Calculated properties

Task: estimate the r2SCAN on HSE06 geometries result for the Ca_Ga-Mn_Ga complex in alpha-GaN (charge +1, spin 1, about Cs symmetry, nucleus: Ga with 4 N at 1.88 to 2.08 Å, 3.31 Å from the atom with the most spin, mean of 2 alike).
Answer: quadrupole coupling eQVzz/h of ⁶⁹Ga 31.2 MHz and net spin on the atom (in its Voronoi cell) 0.007 electrons